a shorted capacitor of polar (Pca21) ZrO2 (001) between W(110) electrodes, 8 cation planes thick, bcc W strained to fit the film, abrupt single-domain model, polarization counted from cubic fluorite, with 1/2 F added for each outermost cation at its top interface, polarized away from the top interface / r2SCAN+rVV10 (remark: the same calculation in HSE06 missed its lab check) / electron SBH at the interface on the tail side of the polarization vector 1.30 eV / electron Schottky barrier height with polarization pointing toward the interface 1.89 eV / hole injection barrier at the electrode from which the polarization points away 3.11 eV / Φ_p (P pointing toward the interface) 2.52 eV
short-circuited VN(001)/BaTiO₃(001)/VN(001) heterostructure with BaTiO₃ in the tetragonal P4mm phase, 16 cation planes thick, ending in TiO2 below and BaO above, rock-salt VN strained to fit the film, abrupt single-domain model, polarized away from the top interface / spin-polarized r2SCAN+rVV10 on geometries relaxed without spin (remark: the same calculation in HSE06 missed its lab check; carriers spilled into the film in r2SCAN+rVV10, so barriers and fields reflect a pinned band edge, not the interface) / electron SBH at the interface on the tail side of the polarization vector -0.39 eV / electron Schottky barrier height with polarization pointing toward the interface -0.08 eV / hole injection barrier at the electrode from which the polarization points away 2.63 eV / Φ_p (P pointing toward the interface) 2.32 eV
a shorted capacitor of polar (Pca21) Hf0.5Zr0.5O2 (001) between Ni(001) electrodes, 10 cation planes thick, ordered alloy, fcc Ni strained to fit the film, abrupt single-domain model, polarization counted from cubic fluorite / LDA on r2SCAN+rVV10 geometries (remark: the same calculation in HSE06 missed its lab check) / electron SBH at the interface on the tail side of the polarization vector 1.69 eV / electron Schottky barrier height with polarization pointing toward the interface 2.14 eV / hole injection barrier at the electrode from which the polarization points away 2.29 eV / Φ_p (P pointing toward the interface) 1.84 eV
MFM capacitor at V = 0 (film: Pca21 HfO₂ (111), both electrodes: Ru (0001)), 6 cation planes thick, hcp Ru strained to fit the film, abrupt single-domain model, polarization counted from cubic fluorite, with 1/2 O added and 1/2 H added for each outermost cation at its top interface, polarized away from the top interface / TASK on r2SCAN+rVV10 geometries (remark: the same calculation in HSE06 missed its lab check) / electron SBH at the interface on the tail side of the polarization vector 3.13 eV / electron Schottky barrier height with polarization pointing toward the interface 2.87 eV / hole injection barrier at the electrode from which the polarization points away 2.67 eV / Φ_p (P pointing toward the interface) 2.93 eV
short-circuited capacitor of monoclinic P21/c HfO₂ (001) between O-terminated IrO₂(100) electrodes, 8 cation planes thick, clamped to the polar phase's lattice, twofold axis a along the polar phase's long axis, rutile IrO2 strained to fit the film, abrupt single-domain model / LDA on r2SCAN+rVV10 geometries (remark: the same calculation in HSE06 missed its lab check; the electrode is strained by up to 5.1%; an electrode reconstructed) / conduction band offset from the electrode Fermi level, mean of both interfaces 2.17 eV / (Φ_p,top + Φ_p,bottom)/2 1.78 eV
polar Pca2_1 Hf₀.₅Zr₀.₅O₂(001) slab between the Ta faces of two TaN(111) electrodes shorted together, ordered-alloy film 8 cation planes thick, rock-salt TaN strained to match it, abrupt single-domain model, polarization from the cubic fluorite reference, 1/2 fewer O per outermost cation at the top interface, P pointing toward the top interface / spin-polarized r2SCAN+rVV10 on geometries relaxed without spin (remark: the same calculation in HSE06 missed its lab check; an electrode reconstructed) / electron SBH at the interface on the tail side of the polarization vector 0.93 eV / electron Schottky barrier height with polarization pointing toward the interface 0.56 eV / hole injection barrier at the electrode from which the polarization points away 3.66 eV / Φ_p (P pointing toward the interface) 4.04 eV
shorted parallel-plate capacitor made of (0001)-oriented WZ Ga₀.₆₇Sc₀.₃₃N and (001)-oriented, ruthenium-terminated RuAl electrodes, 8 cation layers, chemically ordered alloy with zigzag chains of the minority cation, CsCl-structured RuAl strained to fit the film, single ferroelectric domain / RPBE on r2SCAN+rVV10 geometries (remark: the same calculation in HSE06 missed its lab check; an interface reacted) / electron SBH at the interface on the tail side of the polarization vector 1.57 eV / electron Schottky barrier height with polarization pointing toward the interface 1.04 eV / hole injection barrier at the electrode from which the polarization points away 1.60 eV / Φ_p (P pointing toward the interface) 2.13 eV
shorted KNbO₃-based FeCAP (P4mm phase, (001) orientation) with Rh(001) electrodes, N = 16 cation planes, terminations NbO₂ (bottom) and KO (top), Rh electrodes, fcc, in-plane lattice set by the film, sharp interfaces, single domain, P toward the top interface / spin-polarized r2SCAN+rVV10 on geometries relaxed without spin (remark: the same calculation in HSE06 missed its lab check; sensitive to the k-mesh; a band edge is near the Fermi level in r2SCAN+rVV10, so carriers may spill into the film) / electron SBH at the interface on the tail side of the polarization vector 0.17 eV / electron Schottky barrier height with polarization pointing toward the interface 0.03 eV / hole injection barrier at the electrode from which the polarization points away 1.81 eV / Φ_p (P pointing toward the interface) 1.95 eV